First-principles data

The reaction O-Hf(OMe)3* + H → O-Hf(OMe)2* + MeOH (ligand's removal by a hydrogen atom; following O-H* + Hf(OMe)4 → O-Hf(OMe)3* + MeOH; the grafted Hf is bonded to one O and one OH of the surface) on α-cristobalite SiO₂(101) terminated by 4.9 non-geminal single silanol groups per nm² (A = 1.63 nm² per surface cell) was studied in transition-state theory on rev-vdW-DF2//r2SCAN+rVV10 (remark: not checked against measurements; the products lie above the transition state), where its log10 of the number of barrier crossings per second per free site from the gas at 1 Torr, 100 °C equals 1.6, its log10 of the number of barrier crossings per second per free site from the gas at 1 Torr, 200 °C equals 2.3, its log10 of the number of barrier crossings per second per free site from the gas at 1 Torr, 300 °C equals 2.7, its log10 of the number of barrier crossings per second per free site from the gas at 1 Torr, 400 °C equals 3.0, its log10 of the rate coefficient in s⁻¹ for crossing the barrier out of the adsorbed state at 100 °C equals 6.8 and its log10 of the rate coefficient in s⁻¹ for crossing the barrier out of the adsorbed state at 200 °C equals 8.0.